Computed values

1. Ir2Cu2Ag (C2/m): PET-OMat-S (machine-learned potential) energy of formation 0.1 eV/atom
2. RuSi2Al6 (P-62m): r2SCAN+SOC energy of formation -0.2 eV/atom
3. Mn2P (dimanganese phosphide) (P4/nmm): DFT (PBEsol) (remark: not the ground state) energy of formation -0.5 eV/atom
4. Mo6PtCu (Pm-3): r2SCAN meta-GGA energy of formation 0.0 eV/atom
5. Li2AuCu3 (P4/mmm): MACE-MPA-0 (machine-learned potential) energy of formation 0.0 eV/atom
6. ScAu4Sn (F-43m): optB88-vdW energy of formation -0.2 eV/atom
7. Rb2CaMgSb2 (P-4m2): DFT-LDA energy of formation -0.8 eV/atom
8. KNaSe (P4/nmm): DFT (PBEsol) energy of formation -1.1 eV/atom
9. HfTi2Hg3 (P4/mmm): optB88-vdW (remark: doubtful: it includes the strain energy of another functional's geometry) energy of formation 0.0 eV/atom
10. Ni2GaSb (P-6m2): HSE06 hybrid DFT energy of formation -0.3 eV/atom
11. Sc3Mo (Immm): rMS-RPBEl energy of formation 0.2 eV/atom
12. VRuGa (I4mm): DFT (PBEsol) energy of formation -0.4 eV/atom
13. TaMoRuPt (Ama2): SevenNet-0 (machine-learned potential) energy of formation -0.3 eV/atom
14. Y2S (P63mc): DFT (PBEsol) energy of formation -1.4 eV/atom
15. Mo2IrNi (P4/mmm): DFT (PBEsol) energy of formation -0.2 eV/atom
16. ZnGeO3 (P-1): r2SCAN+D3(BJ) energy of formation -1.6 eV/atom